| Formula | Space group | Functional | Result |
|---|---|---|---|
| cobalt palladium oxide CoPdO4 | P2_1/c | r²SCAN+U | minimum Co–O interatomic distance 1.86 Å; minimum Pd–O interatomic distance 1.95 Å |
| Ca7In10 intermetallic | R-3m | DFT-r2SCAN | In–In nearest-neighbor distance 2.92 Å; minimum Ca–In interatomic distance 3.11 Å |
| Zr2Rh4Zn3 intermetallic | C2/m | DFT-r2SCAN | Zn–Zn nearest-neighbor distance 2.62 Å; minimum Rh–Zn interatomic distance 2.64 Å; minimum Zr–Rh interatomic distance 2.69 Å |
| BaBr2·H2O | Pnma | DFT-r2SCAN | minimum O–H interatomic distance 0.97 Å; minimum H–Br interatomic distance 2.63 Å; minimum Ba–O interatomic distance 2.84 Å |
| NaAg2Br2Cl | Cmc2_1 | r²SCAN+rVV10 | minimum Ag–Cl interatomic distance 2.58 Å; minimum Na–Cl interatomic distance 2.64 Å; minimum Ag–Br interatomic distance 2.68 Å |
| CuAuSbTe | R-3m | DFT-r2SCAN | minimum Cu–Te interatomic distance 2.56 Å; minimum Au–Sb interatomic distance 2.71 Å |
| HgMnO3 | P-1 | r²SCAN+U | minimum Mn–O interatomic distance 1.88 Å; minimum Hg–O interatomic distance 2.15 Å |
| silver rhodium fluoride Ag6RhF8 | R-3m | DFT-r2SCAN | minimum Rh–F interatomic distance 1.96 Å; minimum Ag–F interatomic distance 2.38 Å |
| CsIrPoO6 | Imma | DFT-r2SCAN | minimum Ir–O interatomic distance 1.90 Å; minimum Po–O interatomic distance 2.09 Å; minimum Cs–O interatomic distance 3.18 Å |
| CeAuAsO | P4/nmm | DFT-r2SCAN | minimum Ce–O interatomic distance 2.36 Å; minimum Au–As interatomic distance 2.68 Å |
| RuRh7 intermetallic | Fm-3m | DFT-r2SCAN | Rh–Rh nearest-neighbor distance 2.68 Å; minimum Ru–Rh interatomic distance 2.68 Å |
| Ta2Rh5Al intermetallic | Pbam | DFT-r2SCAN | minimum Rh–Al interatomic distance 2.54 Å; minimum Ta–Rh interatomic distance 2.65 Å |
| C10H16N6S | P-1 | r²SCAN+rVV10 | minimum H–N interatomic distance 1.03 Å; minimum C–H interatomic distance 1.08 Å; minimum C–N interatomic distance 1.33 Å; minimum C–S interatomic distance 1.70 Å |
| Ba2AuZn5 | Cmcm | DFT-r2SCAN | Zn–Zn nearest-neighbor distance 2.53 Å; minimum Au–Zn interatomic distance 2.69 Å; minimum Ba–Au interatomic distance 3.33 Å; minimum Ba–Zn interatomic distance 3.33 Å |
| cesium cobalt fluoride CsCoF6 | C2/m | r²SCAN+U | minimum Co–F interatomic distance 1.75 Å; minimum Cs–F interatomic distance 3.19 Å |
| Ag4Zn2Sn intermetallic | I4/mmm | DFT-r2SCAN | Zn–Zn nearest-neighbor distance 2.60 Å; Ag–Ag nearest-neighbor distance 2.78 Å; minimum Ag–Sn interatomic distance 2.97 Å |